Calculated properties

[r2SCAN+rVV10] SnXe7I8F56 (space group C2/m): net moment = 0.0 μB/atom
[r²SCAN] magnetoplumbite-type BaGa12O19: net moment = 0.0 μB/atom
[r2SCANh] Zn16Hf7OsO32 (space group C2/m) (remark: the magnetic order is undecided): net moment = 0.0 μB/atom
[PBE0] MnSc7W12O48 (space group P1) (remark: the magnetic order is undecided): net moment = 0.1 μB/atom
[r²SCAN] YNiCu (space group Pmma): net moment = 0.0 μB/atom
[r²SCAN] NbV3C2 (space group Imma): net moment = 0.0 μB/atom
[r²SCAN] AgRhTe4 (space group P2/m): net moment = 0.0 μB/atom
[r²SCAN] Y5Bi3 (space group Pnma): net moment = 0.0 μB/atom